Ru3 Sn7 [Im-3m] by r2SCAN meta-GGA -> mean on site force constant (Ru) 187 N/m, mean on site force constant (Sn) 116 N/m
Ga2 S1 Se1 Te1 [Cc], calculated at 600 K by r2SCAN+rVV10 -> lattice thermal conductivity within one 100 nm grain (a) 0.89 W/(m K), lattice thermal conductivity within one 100 nm grain (b) 0.67 W/(m K), lattice thermal conductivity within one 100 nm grain (c) 1.1 W/(m K)